Computed values

## methyl-functionalized amorphous SiO2 (model of SiOCH) with 2.8 Si-CH3/nm² and 1.4 OH/nm², HCOOH adsorbed, A = 1.45 nm², P = 10 Pa
transition-state theory on rev-vdW-DF2//r2SCAN+rVV10 results
remark: not checked against measurements; one patch of a glass that a learned potential made; the slab may have a lower form
log₁₀ of the equilibrium fractional surface coverage of the undissociated molecule at 250 °C, reactions excluded: -6.1